DFT results

At the PBEsol on HSE06 geometries level, Au on Si's site next to C on Si's site in diamond cubic Si (space group Fd-3m) (charge -1, spin 1, about C3v symmetry, nucleus: Si with 4 Si at 2.35 to 2.38 Å, 5.51 Å from the atom with the most spin, mean of 3 alike) shows a Voronoi spin population of the atom of 0.008 electrons.